Compound & System & Method & Remark & Core-level C 1s binding-energy shift (relative to C bonded to H, O and C in gaseous MeCHO) [eV] \\
\hline
surface of dried amorphous SiO$_{2}$, with exposed Si atoms under strain and 1.4 free OH per square nanometre & C atom (in C2H4O; bonded to H, O and C, and to O of the surface) of reacted MeCHO (inserted into a surface Si-O bond), adsorbed at a surface density of 0.69 × 10¹⁴ per cm² & PBEsol ΔSCF on r2SCAN+rVV10 geometries & not checked against measurements; one small patch, and a learned potential made the glass; the surface is metastable, as it has a lower form; other products may be lower & -0.17 \\